DFT results

When the gas-phase reaction TeMe(SH) → TeMe + SH is calculated with PBE0-D3(BJ), the d(Te-S) to the leaving ligand in the reactant is 2.377 Å, the total Wiberg-Mayer bond order to the dissociating ligand is 1.00, the relaxed force constant of the breaking bond is 207 N/m, the q_Bader(leaving ligand) in the reactant is -0.30 e and the vertical bond dissociation energy, electronic energy only is 257 kJ/mol.